Simulation summary

- p(2×1)-O/Mo(110) (0.5 ML, threefold hollow), Al atom (bonded to 3 C, and to O of the surface) of intact adsorbed AlEt3, areal coverage of 0.89 per square nanometer: r2SCAN on r2SCAN+rVV10 geometries (remark: at best metastable, as a reacted form is lower) initial-state Bader charge of Al (no core hole) 2.31 e, Bader charge on core-ionised Al, counting the hole's positive charge 2.35 e, increase in the adsorbate's Bader electron population with the core hole (an overestimate of the charge transfer) 0.56
- pristine NiAl (110) facet, surface Al atom (bonded to 6 Ni and 3 Al, and to O of the adsorbate; 0.1 Å above the adsorbate-free surface's top heavy atom) beside intact adsorbed COS, areal coverage of 1.08 per square nanometer: r2SCAN on r2SCAN+rVV10 geometries (remark: at best metastable, as a reacted form is lower) initial-state Bader charge of Al (no core hole) 1.90 e, Bader charge on core-ionised Al, counting the hole's positive charge 0.66 e